The point defect v_V in zircon-type scandium vanadate [I4₁/amd] was studied in HSE (remark: further charges may be stable), where its emission width at 300 K (electron capture at charge +2) equals 0.88 eV.
Within r2SCAN with HSE06 band edges, the point defect V_Na in NaO₂Pr [I4₁/amd] (remark: further charges may be stable) is found to have an emission width at 300 K (electron capture at charge 0) of 0.50 eV.
Within r2SCAN with HSE06 band edges, Nd on Zn's site in ZnV2O6 [Pbcn] is found to have an emission width at 300 K (hole capture at charge 0) of 0.35 eV.
The point defect V_O in Ca₄Nb₂O₉ [P2₁/c] (4e (0.15, 0.67, 0.6)) was studied in r2SCAN with HSE06 band edges (remark: further charges may be stable; By its imaginary polar vibration the perfect crystal would distort at 0 K, and these numbers are for the undistorted form), where its emission width at 300 K (hole capture at charge +1) equals 0.68 eV.
The point defect Ga_Bi in Bi₂₅GaO₃₉ [P1] (Wyckoff site 1a, x = 0.25, y = 0.07, z = 0.58) was studied in r2SCAN with HSE06 band edges (remark: further charges may be stable), where its emission width at 300 K (hole capture at charge -2) equals 0.54 eV.
Within r2SCAN with HSE06 band edges, Cr on Ta's site in wolframite InTaO4 [P2/c] (remark: further charges may be stable) is found to have an emission width at 300 K (electron capture at charge 0) of 0.64 eV.
Within r2SCAN+rVV10 with HSE06 band edges, the point defect V_Cd in CdCs₂Se₈Sn₃ [P2₁2₁2₁] (remark: further charges may be stable) is found to have an emission width at 300 K (hole capture at charge -2) of 0.38 eV.
The point defect Li_Mg in lithium niobate-type magnesium titanate was studied in r2SCAN with HSE06 band edges, where its emission width at 300 K (electron capture at charge 0) equals 0.70 eV.
Within r2SCAN with HSE06 band edges, the point defect Nᵢ in LiN₃Si₂ [Cmc2₁] is found to have an emission width at 300 K (electron capture at charge 0) of 0.78 eV.
Ni on Lu's site in LuBiO3 [Pnma] was studied in r2SCAN with HSE06 band edges, where its emission width at 300 K (hole capture at charge -3) equals 0.63 eV.
P on S's site in HfS2 [R-3m] (site 6c at 0 0 0.38) was studied in r2SCAN+rVV10 with HSE06 band edges, where its emission width at 300 K (electron capture at charge 0) equals 0.40 eV.
Within DD-RSH-CAM, the point defect V_O in strontium zinc oxide [Pnma] (4c site (0.05, 0.25, 0.74)) (remark: further charges may be stable) is found to have an emission width at 300 K (hole capture at charge +1) of 0.65 eV.
Within r2SCAN with HSE06 band edges, Mg on Y's site in tetragonal YOF [P4/nmm] (remark: further charges may be stable) is found to have an emission width at 300 K (electron capture at charge 0) of 0.80 eV.
A vanadium dopant on a lithium site in H₆LiN₃Na₂ [P4₂/m] was studied in r2SCAN with HSE06 band edges (remark: further charges may be stable), where its emission width at 300 K (hole capture at charge +1) equals 0.73 eV.
The point defect N_O in indium niobate [P2/c] (at (x, y, z) = (0.29, 0.4, 0.06), Wyckoff 4g) was studied in HSE, where its emission width at 300 K (electron capture at charge 0) equals 0.73 eV.
Within DD-RSH-CAM, the point defect H_C in 4H-silicon carbide (Wyckoff site 2a, x = 0, y = 0, z = 0.19) is found to have an emission width at 300 K (hole capture at charge 0) of 0.45 eV.
N on O's site in tetragonal SrTiO3 [I4/mcm] (site 4a at 0 0 0.25) was studied in r2SCAN with HSE06 band edges (remark: By its imaginary polar vibration the perfect crystal would distort at 0 K, and these numbers are for the undistorted form), where its emission width at 300 K (electron capture at charge 0) equals 0.66 eV.
Mg on Al's site in Al2Sn(BO3)2F2 [I41/amd] was studied in r2SCAN with HSE06 band edges (remark: further charges may be stable), where its emission width at 300 K (electron capture at charge 0) equals 0.71 eV.
P on Si's site in Cu2ZnSiSe4 [Pmn21] was studied in HSE, where its emission width at 300 K (hole capture at charge 0) equals 0.34 eV.
Y on Al's site in wurtzite AlN [P63mc] was studied in r2SCAN with HSE06 band edges, where its emission width at 300 K (electron capture at charge +1) equals 0.55 eV.
Na on Ga's site in wurtzite GaN [P63mc] was studied in HSE, where its emission width at 300 K (electron capture at charge -1) equals 0.43 eV.
The point defect C_N in beta-calcium nitride was studied in r2SCAN with HSE06 band edges (remark: further charges may be stable), where its emission width at 300 K (hole capture at charge -1) equals 0.39 eV.
Within r2SCAN with HSE06 band edges, the point defect Nb_Sn in foordite tin niobate (remark: further charges may be stable) is found to have an emission width at 300 K (electron capture at charge +3) of 0.52 eV.
Within r2SCAN with HSE06 band edges, the point defect N_O in wolframite-type magnesium molybdate (at (x, y, z) = (0.24, 0.12, 0.6), Wyckoff 4g) (remark: further charges may be stable) is found to have an emission width at 300 K (electron capture at charge 0) of 0.71 eV.
The point defect As_Al in AlAs₄In₃ [P4̄3m] was studied in r2SCAN+rVV10 with HSE06 band edges, where its emission width at 300 K (electron capture at charge +2) equals 0.23 eV.
Within HSE, a Mn substitutional on Y in monoclinic YAl₃N₄ [No. 8] is found to have an emission width at 300 K (hole capture at charge -1) of 0.60 eV.
Within r2SCAN+rVV10 with HSE06 band edges, the point defect P_S in platinum disulfide [R3̄m] is found to have an emission width at 300 K (electron capture at charge 0) of 0.25 eV.
Within DD-RSH-CAM, the point defect Mn_Mo in powellite (calcium molybdate) (remark: further charges may be stable) is found to have an emission width at 300 K (electron capture at charge 0) of 0.72 eV.
The point defect Cr_W in russellite bismuth tungstate was studied in r2SCAN with HSE06 band edges, where its emission width at 300 K (hole capture at charge -1) equals 0.64 eV.
S on Zn's site in Zn3TeS2 [Cc] (site 4a at 0.04 0.4 0.03) was studied in r2SCAN with HSE06 band edges, where its emission width at 300 K (electron capture at charge -1) equals 0.31 eV.
Within r2SCAN with HSE06 band edges, the point defect P_Si in As₄BeSi₂Zn [I4̄] (Wyckoff 2d, x = 0, y = 0.5, z = 0.75) is found to have an emission width at 300 K (hole capture at charge 0) of 0.25 eV.
Within r2SCAN with HSE06 band edges, N on O's site in Sr2Bi2O2S3 [C2/m] is found to have an emission width at 300 K (electron capture at charge 0) of 0.45 eV.